Simulation summary

When one impact of a neutral 25 eV Kr atom on initially bare Si(100), with buckled dimers (p(2×2)), after adding 13.5 F per nm² (incident along the normal, aimed at a point 0.1 Å from the highest Si atom, on a line that passes 1.30 Å from F 0.8 Å above the top and 1.50 Å from F 0.6 Å above the top, slab at 0 K) is calculated with r2SCAN molecular dynamics (remark: the slab is thin for this impact; one trajectory, not a mean), the total kinetic energy of the atoms remaining at the end of the 554 fs trajectory is 5.02 eV, the final ΔE_pot (t = 554 fs) is 9.19 eV and the accumulated damping loss E_damp to the surrounding solid at the last time step (t = 554 fs) is 10.65 eV.
We ran LAK with a full core hole on r2SCAN geometries on an O atom (of a hydroxyl; neighbours Zn at 2.04 Å (which has 6 O), Zn at 2.06 Å (4 O), In at 2.24 Å (6 O); H at 0.975 Å; 0.98 Å from the defect) at interstitial H (charge +1; as a hydroxyl; nearest metals Zn at 2.4 Å, Zn at 2.5 Å, Ga at 2.6 Å, In at 2.8 Å and Zn at 2.8 Å) in amorphous InGaZnO4 quenched at 270 K/ps (remark: such values missed their lab check; a learned potential made the glass; includes a lasting rearrangement of the glass) and found that its shift in the O K-edge absorption threshold with respect to the same atom without the defect is 1.98 eV and its shift in the center of gravity of the O K-edge absorption relative to the same atom without the defect is 0.88 eV.